Calculated properties

* NaInSe2 (I-42d): DFT-r2SCAN formation energy -1.00 eV per atom
* Y17Zr20N40 (R-3m, no. 166): DFT-r2SCAN formation energy -1.90 eV per atom
* CsScTeSe (P-3m1, no. 164): r2SCAN+rVV10 net magnetic moment 0.00 μB per atom
* BeHf4Zr2Cl12 (P-1, no. 2): r2SCAN+rVV10 formation energy -1.87 eV per atom